RuCp2 adsorbed on Ru(10-15) precovered with 1.8 (Cp) per nm², 1.69 nm² cell / r2SCAN+rVV10//rev-vdW-DF2 (remark: the same calculation in rev-vdW-DF2 missed its lab check on clean surfaces; an adsorbate's ring lies on the surface, and has nearly left its metal) / E_ad (negative = bound): -2.94 eV
RP Ba₄Hf₃O₁₀, (001) film at 0% biaxial strain, space group I4/mmm, the ideal Ruddlesden-Popper cell's axes a ≤ b / DFT (LDA) (remark: not checked against measurements; its symmetry isn't settled) / unit-cell dimension a: 4.125 Å / length of lattice vector b: 4.125 Å / lattice constant c: 29.694 Å / V per formula unit: 252.67 Å3 / mean bridging-anion bond angle between neighbouring octahedra: 179.2 °
bare monoclinic HfO2(-111), band of the Si-O stretch of O bonded to two Hf and Si (mixed with the symmetric N-C stretch of CH3 bonded to N; one mode per cell) at the reacting site after the step SiMe2(NMe2)2 → SiMe2(NMe2)* + NMe2*, 1.3 nm² cell / rev-vdW-DF2 (remark: not checked against measurements; the product may have lower forms) / IR intensity per cell with the field normal to the surface: 26 km/mol
3C-silicon carbide in F-43m, B(Si)-C(Si) complex, 3C polytype, charge 0, spin 1/2, about Cs symmetry, nucleus: B with 3 C at 1.64 Å, part of the defect, 2.61 Å from the atom with the most spin / hybrid DFT (HSE06) (remark: in a test radical the isotropic part was over 25% off the all-electron value) / isotropic component of the boron-11 hyperfine interaction: 1.06 MHz / b(¹¹B) (A∥ = a + 2b): 1.79 MHz
Ru_3 on Cl-terminated Si(100)-(2×1), one Cl per dimer atom, lowest form found, including any reaction with the surface / rev-vdW-DF2 (remark: the same calculation in r2SCAN+rVV10 missed its lab check; an atom lies within the surface; may include a change of the surface itself; it reacts with the surface, and a lower structure may well be missing) / E_b = [n E_adatom/slab − E_cluster/slab − (n − 1) E_slab]/n: 0.73 eV
SiGe (F-43m) with Mn on 3.12% of the Si sites (7.3×10²⁰ cm⁻³), ordered alloy, periodic array of neutral dopants, at the undoped r2SCAN lattice, site symmetry -43m / DFT (r2SCAN) (remark: not checked against measurements) / mean nearest-neighbour distance of manganese: 2.451 Å / off-centre displacement of manganese: 0.00 Å / magnetic moment per impurity atom: 3.01 μB / avg. NN bond length of the replaced host atom (undoped): 2.402 Å
Si(OH)₃-GeH₃ + OH⁻ + N(CH₃)₄⁺ reaction (aqueous, Si-Ge cleavage, SiGe cluster model), 3 further explicit waters, etchant at 1 mol/L, its parts already together, associative path / ωB97M-V/SMD//B3LYP-D4 (remark: this method missed its lab check; ωB97M-V's barriers for Ge and SiGe are far above those from measured etch rates) / gas-phase electronic term ΔE‡_gas of the Gibbs energy of activation at 25 °C: 74.9 kJ mol⁻¹ / contribution of implicit solvation to the free energy of activation at 25 °C: -30.0 kJ mol⁻¹ / ZPE correction to the activation free energy at 25 °C: 1.4 kJ mol⁻¹ / ΔH‡_thermal (25 °C, excl. ZPE): -4.7 kJ mol⁻¹ / entropy term (-TΔS) of the free energy barrier at 25 °C: 14.4 kJ mol⁻¹
monolayer of MoS₂ with S replaced by F at 1.4 per nm², recoil ejection of F from the surface, kick along the outward normal to the F atom, which has 3 F-Mo bonds to the surface and lies 0.27 Å below the highest atom, 1.40 nm² cell at 0 K, one trajectory after a recoil of 5.063 eV / r2SCAN molecular dynamics (remark: the fragment may still share charge with the slab where its flight was stopped) / restoring force on F at 7.73 fs: 2.44 eV/Å / restoring force on F at 16.59 fs: 2.12 eV/Å / restoring force on F at 25.3 fs: 1.43 eV/Å / restoring force on F at 37.49 fs: 0.87 eV/Å / restoring force on F at 51.49 fs: 0.53 eV/Å / restoring force on F at 64.27 fs: 0.21 eV/Å
the reaction AlH(acac)* → Al(acac)* + H* on Al/Cu-terminated η2-CuAl(001) (axes b < c < a), acac: acetylacetonate / rev-vdW-DF2 / r(Al···H) of the scissile bond in the transition structure: 2.57 Å / imaginary frequency of the transition state (magnitude, rigid slab): 458 cm⁻¹ / net adsorbate charge at the transition state from Bader analysis: -1.54 e / zero-point energy correction to the forward activation energy: -0.07 eV
Cl-covered Ge(110), neutral Te atom on Ge's site, 1.36 nm² cell / RPBE//r2SCAN+rVV10 (remark: r2SCAN+rVV10 missed its lab check; includes the strain of a crowded layer) / total-energy difference E_surface layer − E_6th layer: -1.67 eV / E(layer 3) − E(layer 6): -0.86 eV / fourth-layer segregation energy, referenced to the sixth layer, negative if favourable: -0.31 eV / segregation energy from layer 6 to the outermost layer, with the receiving site's Cl lost to the gas phase as ½ Cl₂ (negative values favour segregation): -1.12 eV
gas-phase dissociation SbH2(OSiMe3) → SbH2 + OSiMe3 / CCSD(T)//ωB97X-D3(BJ) (remark: not checked against measurements) / bond dissociation energy (BDE) at 0 K: 3.52 eV
hydroxyl-terminated hexagonal La₂O₃(0001) with a surface OH density of 10.0 nm⁻², reaction O-H* + WF6 → O-WF5* + HF (first ligand exchange), 1.20 nm² cell / r2SCAN+rVV10 (remark: a more strongly bound state lies off this path; other bonds change too) / change in activation energy on including ZPE, with the adsorbed state as the initial state: -0.01 eV / ZPE shift of the initial-state adsorption energy (before reaction): 0.03 eV
reaction chd* → cyclo[CH2CHCHCHCHCH]* + H* on Mo(110) precovered with 1.7 PhEt per nm², 1.75 nm² cell, PhEt: ethylbenzene, chd: 1,3-cyclohexadiene / r2SCAN+rVV10//rev-vdW-DF2 (remark: the same calculation in rev-vdW-DF2 missed its lab check on clean surfaces' barriers; the layer rearranges into a higher form than its reference, and a lower one may exist; the search may have missed a lower arrangement of the layer; any barrier to entering the layer is left out) / TS energy vs. gas-phase reactant: -2.19 eV
vacant O site near the boundary between non-crystalline La₂O₃ and non-crystalline SiO₂, 0.8 Å into the amorphous La2O3 from interface 2, at a site bonded to 3 La + 1 Si, Fermi level at the VBM of amorphous La2O3, against O2 molecules / HISS (remark: one site in one model; a nearby site is lower; a lower state of another sort isn't counted; a lower structure may be missing; not checked against measurements) / E_form(q = +2): 1.29 eV
Si–O bond cleavage in Si(OH)₂F-OSiH₃ (a cluster model of SiO₂) by HF₂⁻ in aqueous solution, 2 further explicit waters, etchant at 1 mol/L, associative path / PBE0-D3(BJ)/SMD//B3LYP-D4 (remark: this method missed its lab check; rough, as its top isn't a saddle) / Gibbs energy of activation at 25 °C taken as the largest increase from the reactants or any preceding minimum: 33.7 kJ mol⁻¹ / decadic logarithm of the Eyring–Polanyi rate per bond in s⁻¹ at 25 °C with etchant at 1 mol dm⁻³: 6.9
F-43m AlSb with [Se_Sb] = 1.1×10²¹ cm⁻³ (6.25% of Sb sites), periodic array of neutral dopants, at the undoped r2SCAN+rVV10 lattice, no spin-orbit coupling / TASK on r2SCAN geometries (remark: not checked against measurements) / height of the L valley above the bottom of the conduction band in the pure host: 0.373 eV / dopant-induced change in the L-valley offset from the conduction band edge: -0.034 eV / Γ-valley offset from the conduction band edge in the undoped material: 0.956 eV
cubic copper (Cu) in Fm-3m, substitutional Mn-Si pair (both on Cu sites), 108-site supercell, 2.60 Å apart, on lattice sites 2.53 Å apart, sharing 4 host neighbours / DFT (r2SCAN) / local magnetic moment on Mn: 3.84 μB / local magnetic moment on Si: 0.02 μB
NiAl in Pm-3m, Hf migration by the vacancy mechanism, starting from Hf on Ni's site and a vacancy of Ni, whose lowest pair has Hf moved to Al's site / optB86b-vdW on r2SCAN geometries (remark: not checked against measurements; an upper bound; activation energies built on it missed their lab check) / activation energy for migration in three dimensions: 2.47 eV / E_saddle,max (solute hops) − E_min (solute–vacancy pair): 1.08 eV
polar orthorhombic ZrO₂ (space group Pca2₁), (101) film at 0% biaxial strain / r2SCAN+rVV10 / (σ_xx + σ_yy)/2 with z along the plane normal, tensile positive: -0.1 GPa
adsorbed Cp layer on the Al-terminated Ni₂Al₃(10-11) surface, 1.21 nm² cell / r2SCAN+rVV10//rev-vdW-DF2 (remark: not checked against measurements) / integral formation energy per adsorbate at 0.8 nm⁻², CH₄(g)/H₂(g) references: 5.03 eV / integral formation energy per adsorbate at 1.7 nm⁻², CH₄(g)/H₂(g) references: 5.19 eV / integral formation energy per adsorbate at 2.5 nm⁻², CH₄(g)/H₂(g) references: 5.31 eV / integral formation energy per adsorbate at 3.3 nm⁻², CH₄(g)/H₂(g) references: 5.52 eV / integral formation energy per adsorbate at 4.1 nm⁻², CH₄(g)/H₂(g) references: 5.94 eV / integral formation energy per adsorbate at 5.0 nm⁻², CH₄(g)/H₂(g) references: 6.30 eV
gas-phase reaction of IrCl₃ with N₂H₄ giving the oxidative-addition product Ir(NH₂)₂Cl₃ / ωB97X-D3(BJ) / molar entropy of the transition structure for elementary step 2 of 2 on the singlet PES relative to the separated reactants (298 K, 1 bar): -188.0 J/(mol K) / ZPE contribution to ΔH‡ referenced to infinitely separated reactants (singlet channel, step 2 of 2): 10.9 kJ mol⁻¹
Al substituting for Si at the coincidence interface of C54 TiSi2(001) with two sheets of graphene, one solute atom per 0.59 nm², matched at 1:4 surface cells, rotated by 0.1°, graphene strained by -2.8% and -3.4%, with a the shortest axis and c the longest / RPBE+D4 (remark: the same calculation in r2SCAN missed its lab check; an idealized interface, with no sites tried inside the graphene; the fracture surfaces are metastable) / Rice-Wang strengthening energy per solute atom (positive = strengthening, negative = embrittling), solute remaining on the TiSi₂ surface: 0.09 eV
bare W(110), surface W atom (bonded to H and 10 W, and to C of the adsorbate; level with the adsorbate-free surface's top heavy atom) beside the adsorbed product of the step Cu(acac)2 → Cu(acac)* + acac*, coverage 0.88 per nm² / RPBE ΔSCF on r2SCAN+rVV10 geometries (remark: its lab check passed, but had no case like this; the product may have lower forms) / W 4f7/2 binding energy (referenced to the Fermi level, calibrated to one measured line): 31.17 eV / W 4f7/2 core-level shift with respect to the substrate line: -0.22 eV
solid Mn(hmds)2(thf)2, molecular crystal, space group P21/c, 4 formula units per primitive cell / r2SCAN+rVV10//rev-vdW-DF2 (remark: the same calculation in rev-vdW-DF2 missed its lab check on differences between like compounds) / electronic sublimation energy (no vibrational corrections): 154.5 kJ mol⁻¹ / subl. enthalpy (298 K, ΔE_static − 2RT approximation): 149.5 kJ mol⁻¹
an O vacancy near the interface of amorphous Al2O3 on SnO(001), 7.6 Å into the SnO from interface 1, total charge 0, reaction: the O vacancy + H2 → 2 H on its cations / r2SCAN+rVV10 + harmonic transition-state theory (remark: one path at one site in one model; only H's modes are counted, with one too many at the saddle; no tunnelling; not checked against measurements) / forward H/D kinetic isotope effect at 125 °C: 1.2 / forward H/D kinetic isotope effect at 400 °C: 1.1 / KIE (k_H/k_D) of the reverse reaction at 125 °C: 0.5 / KIE (k_H/k_D) of the reverse reaction at 400 °C: 0.7
RuO₄ adsorbate on a clean GaAs(110) substrate, coverage 0.74 per nm², intact / rev-vdW-DF2//r2SCAN+rVV10 (remark: the same calculation in r2SCAN+rVV10 missed its lab check; partly dissociated, with a bond stretched by over 18%; a bond of the surface opens) / energy of adsorption, negative when adsorption is favorable: -2.20 eV
Ta2C in P-3m1, Sb migration by the vacancy mechanism, on Ta's site, paired with a vacancy of Ta / RPBE on r2SCAN geometries (remark: the same calculation in r2SCAN missed its lab check) / E_a for diffusion at constant c_v: 2.96 eV
vacant O site near the boundary between non-crystalline ZrO₂ and non-crystalline SiO₂, 4.7 Å into the amorphous ZrO2 from interface 2, at a site bonded to 2 Zr / TASK (remark: one site in one model; a metastable level in HSE06; the glass itself may hold the carrier; the same calculation in HSE06 missed its lab check) / Fermi level above the amorphous ZrO₂ VBM at which charge states +1 and 0 have equal formation energy: 4.01 eV
Si₀.₅Ge₀.₅(100)-2×1:H (one per dimer atom) after H→Cl exchange at 0.8 per nm², recoil ejection of Cl from the surface, kick along the outward normal to the Cl atom, which has 1 Cl-Si bond to the surface and is outermost, 1.22 nm² cell at 0 K, one trajectory after a recoil of 4.978 eV / r2SCAN molecular dynamics / local magnetic moment in the atomic spheres of the Cl at 10.2 fs: 0.00 μB / local magnetic moment in the atomic spheres of the Cl at 22.52 fs: 0.00 μB / local magnetic moment in the atomic spheres of the Cl at 35.72 fs: 0.00 μB / local magnetic moment in the atomic spheres of the Cl at 53.32 fs: 0.30 μB / local magnetic moment in the atomic spheres of the Cl at 77.52 fs: 0.43 μB
amorphous indium-gallium oxide (1:2 In:Ga), O atom (bonded to 2 In and 1 Ga; 1.71 Å from the defect) at interstitial H (charge -1; as a hydroxyl; nearest metals Ga at 2.3 Å, Ga at 2.5 Å, In at 2.5 Å, Ga at 2.9 Å and In at 3.0 Å) / DFT (r2SCAN) (remark: such values missed their lab check; a learned potential made the glass; metals trap two of the electrons, and in HSE06 such forms are almost never as stable as charge +1; includes a lasting rearrangement of the glass) / ¹⁷O quadrupolar coupling constant C_Q: -3.26 MHz / EFG tensor asymmetry: 0.63
SiO₂ on (11-20) 4H-SiC, Si vacancy (charge -3; spin moment 1 μB; 3.8 Å into the 4H-SiC from the interface; nearest its centre are C at 2.0 Å, C at 2.1 Å and C at 2.1 Å) in a stack / PBEsol on HSE06 geometries (remark: atoms' shifts narrowly missed their lab check; one small model of the interface) / defect-induced initial-state C 1s core-level shift for one atom 2.0 Å from the defect center: -2.40 eV / initial-state C 1s BE shift due to the defect for the atom with the 3rd highest of 3 distinct values 2.1 Å from its center: -2.80 eV / defect-induced initial-state C 1s binding-energy shift for one atom 2.1 Å from the defect center (2nd highest value among 3 site types at that distance): -2.49 eV / defect-induced C 1s BE shift without final-state effects (one atom 2.1 Å from the defect center, maximum signed value of the 3 site types there): -1.24 eV / initial-state Si 2p binding-energy shift caused by the defect (mean over 2 atoms 3.0 Å from the defect's centre, the 4th highest in value of 4 sorts there): -1.60 eV / initial-state Si 2p BE shift due to the defect for the atom with the 3rd highest of 4 distinct values 3.0 Å from its center: -1.49 eV
MFM capacitor at V = 0 (film: Pca21 HfO₂ (001), both electrodes: W (110)), 8 cation planes thick, bcc W strained to fit the film, abrupt single-domain model, polarization counted from cubic fluorite, with 1/2 O removed for each outermost cation at its top interface, polarized toward the top interface, planes counted from the interface that the polarization points away from / r2SCAN+rVV10 (remark: not checked against measurements) / out-of-plane polar cation–anion displacement in cation layer 2: 0.26 Å / out-of-plane polar cation–anion displacement in cation layer 3: 0.27 Å / out-of-plane polar cation–anion displacement in cation layer 4: 0.28 Å / out-of-plane polar cation–anion displacement in cation layer 5: 0.28 Å / out-of-plane polar cation–anion displacement in cation layer 6: 0.28 Å / out-of-plane polar cation–anion displacement in cation layer 7: 0.28 Å